Simulation summary

HSE06 ΔSCF on r2SCAN+rVV10 geometries run on Si(100)-p(2×2) (clean, buckled dimers), surface Si atom (bonded to 3 Si, and to Pt of the adsorbate; 0.3 Å below the adsorbate-free surface's top heavy atom) beside reacted Pt(MeCp)Me3 (split into C8H13Pt (on Si) and CH3 (on Si)), at a coverage of 0.85/nm² (remark: its lab check passed, but had no case like this; other products may be lower) finished: Si 2p3/2 binding energy (referenced to the vacuum level of the adsorbate-free surface, calibrated to one measured line) = 104.95 eV, Si 2p3/2 core-level shift with respect to the substrate line = 0.66 eV